Simulation summary

| formula | symmetry | functional | remark | largest normal-mode wavenumber at the simulation cell's Brillouin-zone center [cm^-1] |
|---|---|---|---|---|
| As₂Fe₂Rb | I4/mmm, #139 | PET-OMat-S (machine-learned potential) | doubtful: it relaxed to a cell whose proportions differ from the given one's by over 8% | 297.7 |
| Ra2AsPH2 | Pm | GGA-PBEsol | doubtful: two programs disagree under PBEsol | 2108 |